Calculated properties

DFT-r2SCAN run on YSc2Pt9 (P4/mmm) finished: elastic constant (C11) = 295 GPa, elastic constant (C12) = 161 GPa, elastic constant (C13) = 160 GPa, elastic constant (C33) = 296 GPa, elastic constant (C44) = 103 GPa, elastic constant (C66) = 104 GPa
DFT-r2SCAN run on post-perovskite MgSiO3 finished: elastic constant (C44) = 79.3 GPa, elastic constant (C55) = 114 GPa, elastic constant (C66) = 79.2 GPa
DFT-r2SCAN run on NiB (No. 141) finished: elastic constant (C11) = 387 GPa, elastic constant (C12) = 210 GPa, elastic constant (C13) = 202 GPa, elastic constant (C33) = 509 GPa, elastic constant (C44) = 117 GPa, elastic constant (C66) = 121 GPa
DFT-r2SCAN run on Y2ZrIr2In3 (No. 38) finished: elastic constant (C11) = 118 GPa, elastic constant (C12) = 90.9 GPa, elastic constant (C13) = 75.1 GPa, elastic constant (C22) = 146 GPa, elastic constant (C23) = 72.8 GPa, elastic constant (C33) = 171 GPa
DFT-r2SCAN run on LaMg4Ag (No. 189) finished: elastic constant (C11) = 62.0 GPa, elastic constant (C12) = 30.9 GPa, elastic constant (C13) = 41.0 GPa, elastic constant (C33) = 64.6 GPa, elastic constant (C44) = 36.4 GPa
DFT-r2SCAN run on CoNiPd2As2 (No. 72) finished: elastic constant (C44) = 20.1 GPa, elastic constant (C55) = 44.3 GPa, elastic constant (C66) = 23.1 GPa
DFT-r2SCAN run on τ1-Fe3Al3Si2 finished: elastic constant (C44) = 103 GPa, elastic constant (C55) = 89.9 GPa, elastic constant (C66) = 101 GPa, elastic constant (C14) = 6.0 GPa, elastic constant (C15) = 13.4 GPa, elastic constant (C16) = -18.5 GPa
r²SCAN+rVV10 run on Sr6TeSe5 (No. 12) finished: elastic constant (C44) = 37.6 GPa, elastic constant (C55) = 37.8 GPa, elastic constant (C66) = 29.5 GPa, elastic constant (C15) = -11.5 GPa, elastic constant (C25) = 11.4 GPa, elastic constant (C35) = -0.1 GPa
DFT-r2SCAN run on Ta3Nb2Pt (No. 123) finished: elastic constant (C11) = 283 GPa, elastic constant (C12) = 197 GPa, elastic constant (C13) = 162 GPa, elastic constant (C33) = 320 GPa, elastic constant (C44) = 54.3 GPa, elastic constant (C66) = 53.6 GPa
DFT-r2SCAN run on LuBiO4 (No. 88) (remark: elastically unstable) finished: elastic constant (C16) = -40.1 GPa
DFT-r2SCAN run on Sr3Pd7In2 (No. 166) finished: elastic constant (C11) = 133 GPa, elastic constant (C12) = 59.6 GPa, elastic constant (C13) = 60.0 GPa, elastic constant (C33) = 163 GPa, elastic constant (C44) = 30.2 GPa, elastic constant (C14) = 7.5 GPa
r²SCAN+U run on Al2Ti7O15 (No. 2) finished: elastic constant (C45) = -0.2 GPa, elastic constant (C46) = -0.3 GPa, elastic constant (C56) = -6.7 GPa
DFT-r2SCAN run on CrFe3As4 (Pm) finished: elastic constant (C11) = 155 GPa, elastic constant (C12) = 46.0 GPa, elastic constant (C13) = 51.8 GPa, elastic constant (C22) = 121 GPa, elastic constant (C23) = 32.8 GPa, elastic constant (C33) = 139 GPa
DFT-r2SCAN run on W3CrB3 (No. 63) finished: elastic constant (C11) = 586 GPa, elastic constant (C12) = 242 GPa, elastic constant (C13) = 222 GPa, elastic constant (C22) = 523 GPa, elastic constant (C23) = 282 GPa, elastic constant (C33) = 542 GPa
r²SCAN+U run on Co2TeO6 (No. 136) finished: elastic constant (C11) = 301 GPa, elastic constant (C12) = 239 GPa, elastic constant (C13) = 146 GPa, elastic constant (C33) = 553 GPa, elastic constant (C44) = 156 GPa, elastic constant (C66) = 251 GPa
r²SCAN+rVV10 run on ordered Ba3BiAs0.5P0.5 (No. 14) finished: elastic constant (C46) = -0.2 GPa
DFT-r2SCAN run on Y3Pt2Ag (No. 65) finished: elastic constant (C44) = 35.7 GPa, elastic constant (C55) = 36.8 GPa, elastic constant (C66) = 34.1 GPa
DFT-r2SCAN run on RbPO2F2 (No. 62) finished: elastic constant (C11) = 22.4 GPa, elastic constant (C12) = 18.1 GPa, elastic constant (C13) = 10.3 GPa, elastic constant (C22) = 41.4 GPa, elastic constant (C23) = 18.3 GPa, elastic constant (C33) = 26.0 GPa
r²SCAN+U run on Mg2CoTa2O8 (No. 15) finished: elastic constant (C46) = 3.4 GPa
r²SCAN+rVV10 run on ZnInGaTe3S (No. 1) finished: elastic constant (C24) = -5.7 GPa, elastic constant (C25) = 0.2 GPa, elastic constant (C26) = 3.3 GPa, elastic constant (C34) = -4.7 GPa, elastic constant (C35) = 4.6 GPa, elastic constant (C36) = -0.4 GPa
DFT-r2SCAN run on Nb2BN (No. 63) finished: elastic constant (C11) = 515 GPa, elastic constant (C12) = 171 GPa, elastic constant (C13) = 201 GPa, elastic constant (C22) = 551 GPa, elastic constant (C23) = 169 GPa, elastic constant (C33) = 544 GPa
DFT-r2SCAN run on GdCoGe (No. 62) finished: elastic constant (C44) = 81.6 GPa, elastic constant (C55) = 61.6 GPa, elastic constant (C66) = 69.1 GPa
DFT-r2SCAN run on LiNb3O8 (No. 8) finished: elastic constant (C46) = 0.9 GPa
DFT-r2SCAN run on Zr5VSb2 (No. 140) finished: elastic constant (C11) = 214 GPa, elastic constant (C12) = 73.9 GPa, elastic constant (C13) = 52.1 GPa, elastic constant (C33) = 173 GPa, elastic constant (C44) = 31.4 GPa, elastic constant (C66) = 81.0 GPa
DFT-r2SCAN run on Na6Hf2O7 (No. 2) finished: elastic constant (C45) = 3.4 GPa, elastic constant (C46) = -9.0 GPa, elastic constant (C56) = 2.1 GPa
DFT-r2SCAN run on Mg3Au4Ga (No. 123) finished: elastic constant (C11) = 150 GPa, elastic constant (C12) = 51.1 GPa, elastic constant (C13) = 89.8 GPa, elastic constant (C33) = 112 GPa, elastic constant (C44) = 47.5 GPa, elastic constant (C66) = 9.7 GPa
DFT-r2SCAN run on FeNi5 (No. 12) finished: elastic constant (C11) = 310 GPa, elastic constant (C12) = 173 GPa, elastic constant (C13) = 159 GPa, elastic constant (C22) = 366 GPa, elastic constant (C23) = 90.3 GPa, elastic constant (C33) = 388 GPa
DFT-r2SCAN run on Sc2ZrGa4 (No. 71) finished: elastic constant (C44) = 65.5 GPa, elastic constant (C55) = 54.8 GPa, elastic constant (C66) = 91.4 GPa
r²SCAN+rVV10 run on C4H8AsOPS2 (No. 2) finished: elastic constant (C11) = 29.0 GPa, elastic constant (C12) = 8.4 GPa, elastic constant (C13) = 7.5 GPa, elastic constant (C22) = 28.3 GPa, elastic constant (C23) = 8.5 GPa, elastic constant (C33) = 27.3 GPa
DFT-r2SCAN run on Y5Co2Zn (No. 140) finished: elastic constant (C11) = 66.9 GPa, elastic constant (C12) = 52.0 GPa, elastic constant (C13) = 45.2 GPa, elastic constant (C33) = 58.2 GPa, elastic constant (C44) = 24.6 GPa, elastic constant (C66) = 22.5 GPa
DFT-r2SCAN run on FeCoSi2 (P21) finished: elastic constant (C46) = -0.8 GPa
r²SCAN+U run on Ni2FeNbO6 (R3) finished: elastic constant (C11) = 313 GPa, elastic constant (C12) = 147 GPa, elastic constant (C13) = 134 GPa, elastic constant (C33) = 281 GPa, elastic constant (C44) = 69.9 GPa, elastic constant (C14) = 7.2 GPa